Au$_{2}$Sc$_{2}$SnS$_{4}$ [Amm2, #38] | r2SCAN+rVV10 | formation enthalpy: -1.27 eV per atom
W$_{9}$C [Amm2, #38] | r2SCAN meta-GGA | formation enthalpy: 0.06 eV per atom
IrCu2Ag [P-3] | r2SCAN meta-GGA | formation enthalpy: 0.08 eV per atom
LaMg$_{3}$AlN$_{4}$ [P4$_{2}$/m, #84], without spin polarization | r2SCAN meta-GGA | formation enthalpy: -1.20 eV per atom